Q: What does HSE06-D3(BJ) on r²SCAN+rVV10 geometries give for bilayer PtS2 (antiparallel, AbC AcB stacking) (at -2% biaxial strain, sites lettered from the bottom, anions in capitals) (remark: not checked against measurements)?
A: The electrostatic potential difference (vacuum above minus vacuum below) is 83.4 mV.

Q: What does optB86b-vdW give for bilayer HfSe2 (antiparallel, AbC AcB stacking) (at -2% biaxial strain, sites lettered from the bottom, anions in capitals) (remark: not checked against measurements; rough, as the gap is nearly or fully closed)?
A: The electrostatic potential difference (vacuum above minus vacuum below) is 92.6 mV, the rigid-layer shear mode frequency is 11.7 cm^-1, the wavenumber of the rigid-layer breathing mode is 27.2 cm^-1 and the mean on-site electrostatic potential of the top layer with respect to that of the bottom layer is 79.5 mV.

Q: What does HSE06-D3(BJ) on r²SCAN+rVV10 geometries give for an antiparallel bilayer of ZrSe2 in AbC AcB stacking (at +2% biaxial strain, sites lettered from the bottom, anions in capitals) (remark: not checked against measurements)?
A: The electrostatic potential difference (vacuum above minus vacuum below) is 39.8 mV.

Task: estimate the rev-vdW-DF2 result for a parallel bilayer of CdI2-type PbCl2 on InSe in AbbA CaB stacking (sites lettered from the bottom, anions in capitals, strained to a common lattice) (remark: not checked against measurements).
Answer: electrostatic potential difference (vacuum above minus vacuum below) 21.0 mV, rigid-layer shear mode frequency 15.0 cm^-1 and wavenumber of the rigid-layer breathing mode 23.8 cm^-1

Q: What does rev-vdW-DF2 give for parallel-stacked bilayer InSe in the AbbA BccB configuration (under a vertical pressure of 2 GPa, sites lettered from the bottom, anions in capitals) (remark: not checked against measurements)?
A: The electrostatic potential difference (vacuum above minus vacuum below) is -13.5 mV, the rigid-layer shear mode frequency is 19.2 cm^-1, the wavenumber of the rigid-layer breathing mode is 34.0 cm^-1 and the mean on-site electrostatic potential of the top layer with respect to that of the bottom layer is -14.4 mV.

Q: What does optB86b-vdW give for an antiparallel bilayer of WSi2N4 on MoSi2N4 in AbBcBbA AcCbCcA stacking (sites lettered from the bottom, anions in capitals, strained to a common lattice) (remark: not checked against measurements)?
A: The electrostatic potential difference (vacuum above minus vacuum below) is 1.3 mV.

Task: estimate the HSE06-D3(BJ) on r²SCAN+rVV10 geometries result for a parallel bilayer of SnSe2 on GaSe in AbbA AbC stacking (sites lettered from the bottom, anions in capitals, strained to a common lattice) (remark: not checked against measurements).
Answer: electrostatic potential difference (vacuum above minus vacuum below) -32.3 mV

Task: estimate the HSE06-D3(BJ) on r²SCAN+rVV10 geometries result for a vdW heterobilayer with MoSe2 as the bottom layer and H-WSTe as the top layer (Te-W-S, Te at the interface) in AbA CbC registry (sites lettered from the bottom, anions in capitals, strained to a common lattice) (remark: not checked against measurements).
Answer: electrostatic potential difference (vacuum above minus vacuum below) -1386.3 mV

Task: estimate the optB86b-vdW result for a bilayer of MoSSe (S-Mo-Se from the bottom) on MoSe2 midway between AbA BaB and AbA CbC stacking (sites lettered from the bottom, anions in capitals, strained to a common lattice) (remark: not checked against measurements).
Answer: electrostatic potential difference (vacuum above minus vacuum below) 634.6 mV

Task: estimate the rev-vdW-DF2 result for a bilayer of GaSe-type In2SSe (S-In-In-Se from the bottom) on InSe in AbbA AbbA stacking (sites lettered from the bottom, anions in capitals, strained to a common lattice) (remark: not checked against measurements).
Answer: electrostatic potential difference (vacuum above minus vacuum below) 235.9 mV

Task: estimate the HSE06-D3(BJ) on r²SCAN+rVV10 geometries result for parallel-stacked bilayer WS2 in AbA BcB registry (under a vertical pressure of 2 GPa, sites lettered from the bottom, anions in capitals) (remark: not checked against measurements).
Answer: electrostatic potential difference (vacuum above minus vacuum below) -75.4 mV

Task: estimate the rev-vdW-DF2 result for a bilayer of α-In2Se3 (fourfold side down) on α-In2Se3 (fourfold side up) in AcBbA BcCaB stacking (at +4% biaxial strain, sites lettered from the bottom, anions in capitals) (remark: not checked against measurements).
Answer: electrostatic potential difference (vacuum above minus vacuum below) 19.2 mV, rigid-layer shear mode frequency 13.4 cm^-1, wavenumber of the rigid-layer breathing mode 21.3 cm^-1 and mean on-site electrostatic potential of the top layer with respect to that of the bottom layer 18.0 mV